Simulation summary

At the DFT (PBEsol) level, a neutral Mo monovacancy (V_Mo) in α-molybdenum disilicide (27-atom cell) shows an average outward relaxation of the first-neighbor shell around the defect of -0.026 Å and a largest displacement magnitude among host-lattice atoms of 0.042 Å. At the DFT (PBE) level, a (001) film of MoFe2B4 (about 12 Å thick, with Os for the outermost Fe) shows an electron work function of 5.19 eV.